DFT results

With rev-vdW-DF2, we obtain for hydrogen transfer from cyclo[C(CHCH3)CHCHCHCH]* to the Ni/Si-terminated NiSi(010) surface (axes b < a < c), giving cyclo[C(CHCH2)CHCHCHCH]* + H* (remark: not checked against measurements) a reaction energy with each species adsorbed separately of -0.02 eV.
Calculations on a Ta atom (in Cl4Ta; bonded to 4 Cl, and to 4 Cu of the surface) of the adsorbed product of the step TaCl5 → TaCl4* + Cl* on bare Cu(111) (coverage 1.14 per nm²) with r2SCAN+rVV10 (remark: the product may have lower forms) yield a d_min(Ta–Cl) of 2.29 Å, a maximum Ta–Cl bond length of 2.41 Å, a d_min(Ta_ads–Cu_surf) of 2.41 Å, a maximum Ta–Cu bond distance to the substrate of 3.10 Å and a vertical offset Δz from the highest non-H atom of the pre-adsorption surface of 2.2 Å.